| Compound | Case | Method | Remark | ⁶⁷Zn NMR quadrupolar coupling parameter C_Q [MHz] | EFG tensor asymmetry |
|---|---|---|---|---|---|
| InGaZnO<sub>4</sub> in the amorphous state | Zn atom (bonded to 5 O; 3.93 Å from the defect) at interstitial H (charge +1; as a hydroxyl; nearest metals Zn at 2.5 Å, Ga at 2.5 Å, In at 2.6 Å, In at 3.4 Å and In at 3.4 Å) | r²SCAN | such values missed their lab check; a learned potential made the glass | 13.9 | 0.74 |